{"formula": "monoclinic zirconium(IV) oxide", "sg": "No. 14", "case": "complex of a N-on-O substitution and interstitial H, charge -1, spin 1/2, on the O site with 3 Zr at a mean 2.09 Å, about C1 symmetry, nucleus: Zr with 7 O at 2.05 to 2.30 Å, 5.77 Å from the atom with the most spin", "xc": "hybrid DFT (HSE06)", "remark": "hardly checked against measurements for such a metal; this charge is never the stable one; much of the isotropic part may be the PAW potential's error; the isotropic part is numerically unsure by about 3 MHz; the orbital term is left out, and may be large; the isotropic part lacks core polarization", "smallest-magnitude principal value of the ⁹¹Zr hyperfine tensor [MHz]": -5.74, "intermediate-magnitude principal value of the ⁹¹Zr hyperfine tensor [MHz]": -6.86, "largest-magnitude principal value of the ⁹¹Zr hyperfine tensor [MHz]": -7.40}
{"formula": "cristobalite-like germanium(IV) selenide", "sg": "No. 122", "case": "Al-on-Ge substitution, with the pure elements as reservoirs", "xc": "rev-vdW-DF2 with HSE06 band edges", "remark": "not checked against measurements", "formation energy (E_F = E_g/2) [eV]": -1.29, "stable charge state q at midgap E_F [e]": -1}
{"formula": "bare silicon (001) wafer surface, 2×1 reconstructed", "case": "reaction BH3(g) → BH2* + H* (dissociative adsorption) at the two atoms of one dimer (bare Si and bare Si), 2.36 nm² cell", "xc": "r2SCAN+rVV10", "interatomic distance of the newly created B-Si bond in the reaction product [Å]": 1.94, "interatomic distance of the newly created H-Si bond in the reaction product [Å]": 1.50}
{"formula": "OH-terminated SiO2(101) (α-cristobalite, single silanols, 4.9 OH nm⁻²)", "case": "etch step (*CH2)SiF2(CH3) + HCl(g) → *CH3 + SiClF2(CH3)(g) (HCl breaking the last Si-C back bond), 1.63 nm² cell", "xc": "transition-state theory on rev-vdW-DF2//r2SCAN+rVV10", "remark": "r2SCAN+rVV10 missed its lab check on barriers", "log₁₀ of the barrier-crossing rate (s⁻¹ per free site) from the gas phase at 25 °C and 1 Torr": -20.7, "log₁₀ of the barrier-crossing rate (s⁻¹ per free site) from the gas phase at 250 °C and 1 Torr": -10.8, "log₁₀ of the barrier-crossing rate (s⁻¹ per free site) from the gas phase at 600 °C and 1 Torr": -5.4, "log10 of the elementary-step rate constant in s⁻¹ from the adsorbed state at T = 25 °C": -17.6, "log10 of the elementary-step rate constant in s⁻¹ from the adsorbed state at T = 250 °C": -4.8, "log10 of the elementary-step rate constant in s⁻¹ from the adsorbed state at T = 600 °C": 1.9}